Computed values

## Si, Se–H complex (Se_Si–H_i), charge 0, C3v symmetry
RPBE at r2SCAN's lattice results
defect bond length d_H-Si from a single-k-point calculation in the 64-site supercell: 1.542 Å

## α-quartz SiO2, Zr–H complex (Zr_Si–H_i), charge -1, C1 symmetry
PBEsol at r2SCAN's lattice results
defect bond length d_H-Si from a single-k-point calculation in the 72-site supercell: 1.705 Å

## β-Si3N4 (space group P63/m), Si on N's site next to interstitial H, charge 0, C1 but nearly Cs symmetry
DFT (r2SCAN) results
length of the defect's H-Si bond: 1.478 Å
total spin magnetic moment: 0 μB

## HfSiO4 (space group I41/amd), Si on Hf's site next to interstitial H, charge -1, C1 symmetry
HSE06 at r2SCAN's lattice results
length of the defect's H-Si bond: 1.398 Å

## 4H-SiC, Cl–H complex (Cl_C–H_i), 4H polytype, charge -1, C1 but nearly Cs symmetry
PBEsol at r2SCAN's lattice results
minimum H-Si bond distance at the defect site: 1.519 Å